DFT results

We ran HSE06-D3(BJ)//r2SCAN+rVV10 on the reaction O-H* + Si2Cl6 → O-Si(SiCl3)Cl2* + HCl (first ligand exchange; SiCl3 = trichlorosilyl) on hydroxylated rutile SnO2(110) with 4.7 on-top OH and 4.7 bridging OH per square nanometre (1.29 nm² surface cell) (remark: not checked against measurements; sensitive to the slab's thickness) and found that its adsorption energy before reaction (negative if bound) is -0.64 eV, its reaction energy (from the separated reactants to the separated products) is -0.73 eV, its reaction energy (from the separated reactants to the separated products, at the best site found) is -0.83 eV, its reaction energy (from the separated reactants to the adsorbed products, before desorption) is -0.90 eV and its desorption energy of the gaseous product is 0.17 eV.

We ran r²SCAN on Hf on Y's site next to N on O's site in cubic Y2O3 (Ia-3) (in its lowest form at each charge) (remark: not checked against measurements) and found that its relaxation volume (charge 0) is -5.9 Å³, its slope of the formation energy with tensile biaxial strain in the (001) plane (charge 0, minimum over orientations) is 43 meV/%, its slope of the formation energy with tensile biaxial strain in the (001) plane (charge 0, maximum over orientations) is 61 meV/%, its slope of the formation energy with tensile strain under uniaxial stress along [110] (charge 0, minimum over orientations) is -5 meV/% and its slope of the formation energy with tensile strain under uniaxial stress along [110] (charge 0, maximum over orientations) is 39 meV/%.

When a Ga atom (bonded to 5 O at 1.82 to 2.25 Å) in a-InGaZnO (In:Ga:Zn = 5:1:3) (pristine, quenched model 6) is calculated with HSE06 on r2SCAN geometries (remark: such values missed their lab check; a learned potential made the glass; the sign means little, as η is near 1), the quadrupole coupling C_Q of ⁷¹Ga is -19.4 MHz.

When InSb (F-43m) (in shear on (111) along [-1-12], other stresses relaxed) is calculated with r²SCAN, the volume change (at 21% shear strain) is -0.5 %, the volume change (at 24.5% shear strain) is -0.7 %, the volume change (at 28% shear strain) is -1.0 %, the volume change (at 31.5% shear strain) is -1.3 % and the volume change (at 35% shear strain) is -1.9 %.

We ran transition-state theory on r2SCAN+rVV10 on the reaction O-Zr(MeCp)2(OMe)* + H2O → O-Zr(MeCp)2(OH)* + MeOH (co-reactant's ligand exchange; following O-H* + Zr(MeCp)2Me(OMe) → O-Zr(MeCp)2(OMe)* + CH4; the grafted Zr is bonded to one O of the surface) on (101)-oriented alpha-cristobalite SiO2 with a silanol number of 4.9 OH/nm2 (all single silanols) (1.63 nm² supercell) (remark: this method missed its lab check on barriers; a higher saddle may lie on the way) and found that its log10 of the rate constant of crossing the barrier in s⁻¹ (from the adsorbed state, 300 °C) is 5.9 and its log10 of the rate constant of crossing the barrier in s⁻¹ (from the adsorbed state, 400 °C) is 6.8.

When the reaction AlH3(N(CH3)3)* → AlH3* + N(CH3)3* on Al/Rh-terminated RhAl(110) precovered with 5.9 Cl per nm² (surface cell area 1.01 nm²) is calculated with harmonic transition-state theory on RPBE//rev-vdW-DF2 (remark: the layer rearranges into a higher form than its reference, and a lower one may exist; the barrier may be too high, as the path starts above the reactants' lowest state; only an estimate, as no saddle converged; may be too fast, as any rise to the separated fragments isn't counted), the log10 of the forward rate constant in s⁻¹ (200 °C) is 2.5, the log10 of the forward rate constant in s⁻¹ (300 °C) is 4.5 and the log10 of the forward rate constant in s⁻¹ (400 °C) is 5.9.

When the reaction SiF3(NHCH3) + HF → CH3(NH2) + SiF4 in aqueous solution (undissociated solutes at 1 mol L⁻¹ in pure water, no explicit solvent molecules) is calculated with LC-ωPBE-D3(BJ)/SMD//B3LYP-D4 (remark: checked against only a few measurements; the continuum hydrates HF too weakly), the Gibbs energy of reaction at 25 °C is -43.5 kJ/mol.

When a single Cr adatom on Re(0001) is calculated with r2SCAN+rVV10 (remark: functionals disagree on its spin), the distance to the nearest Re atom (at its lowest site) is 2.65 Å, the height above the clean surface's outermost atom (at its lowest site) is 2.12 Å, the Bader charge (at its lowest site) is 0.51 e, the magnitude of its Hirshfeld spin moment (at its lowest site) is 4.18 μB and the energy in the hcp hollow less that in the fcc hollow is -0.035 eV.

We ran HSE06-D3(BJ) on r2SCAN+rVV10 geometries on a PtSSe (S-Pt-Se from the bottom) on PtSe2 bilayer sliding from AbC AbC to AbC BcA stacking (stacking order: bottom → top, anions: uppercase, in-plane lattices: strained to match) (remark: not checked against measurements) and found that its change in the electrostatic potential step (vacuum above minus below) is 68.2 mV and its switchable 2D polarization (half the magnitude of the change in the vertical dipole per area) is 0.302 pC/m.

We ran r2SCAN on r2SCAN+rVV10 geometries on an N atom (bonded to 3 Si, and to Si of the surface) of intact adsorbed trisilylamine on adsorbate-free (100) surface of Si0.5Ge0.5 with p(2×2)-ordered tilted dimers (surface coverage 0.82 nm⁻²) (remark: one random arrangement of the alloy; at best metastable, as a reacted form is lower) and found that its Bader charge of N (ground state) is -2.36 e, its Bader charge of N (with the core hole, counting its charge) is -1.81 e and its adsorbate's gain of Bader electrons with the core hole (which overstates the charge transfer) is 0.29.

We ran DD-r2SCAN on a Sb-site vacancy in gallium antimonide (total spin moment of 0 μB in the +1 charge state and 1 μB in the 0 charge state) (remark: one charge is never the lowest (negative U)) and found that its mass-weighted displacement ΔQ between the charge states (+1/0) is 6.56 amu^½ Å and its largest displacement of an atom between the charge states (+1/0) is 0.70 Å.

When SiHBr3(ads) → SiHBr2(ads) + Br(ads) on clean Si-terminated ZrSi2(021), axes c < a < b is calculated with harmonic transition-state theory on RPBE//rev-vdW-DF2 (remark: the saddle is mainly another motion than the bond's breaking), the log10 of the backward rate constant in s⁻¹ (300 °C, per site at unit coverages) is -2.4 and the log10 of the reaction probability per collision from the gas (300 °C) is -10.2.